Calculated properties

With vdW-DF-cx, we obtain for ordered Sn₀.₅Si₁.₅O₃ (space group R3) (R3 ordering, 54% unlike pairs) (remark: doubtful: it includes the strain energy of another functional's geometry) a relative energy vs. the R3 ordering with 46% heteroatomic pairs of -507.8 meV per atom.